Computed values

Au₃Ni₈ (C2/m) by GGA-PBEsol => average bond length from Au to its 12 closest atoms 2.643 Å
zeta-C₃V₄, (112̄0)-oriented surface, thickness t = 7.2 Å by r2SCAN meta-GGA => avg. NN distance rNN 1.947 Å, film thickness (nucleus to nucleus) 5.941 Å, minimum interatomic distance 1.886 Å